Compound & Space group & Method & Remark & Result \\
\hline
ZrTi2N4 & Cmcm & r²SCAN & has imaginary modes; may be too low, without LO-TO splitting & phonon cut-off frequency ν$_{max}$ 745 1/cm \\
RbTi2(PO4)3 & R-3c & r²SCAN & - & phonon cut-off frequency ν$_{max}$ 1222 1/cm; phonon band center 482 1/cm; first-moment Debye temperature 925 K; largest phonon DOS gap 308 1/cm; ZPVE 89.6 meV atom⁻¹; constant-volume specific heat capacity at 298 K 0.634 kJ/(kg K) \\